First-principles data

Si, pair made of interstitial Li and a substitutional Au dopant, net magnetization 3 μB (q = +1), 2 μB (q = 0) by DD-r²SCAN (remark: the spin is unsure) => generalised configuration coordinate offset ΔQ between the +1 and 0 charge states 1.10 amu^½ Å, maximum atomic displacement between charge states +1 and 0 0.06 Å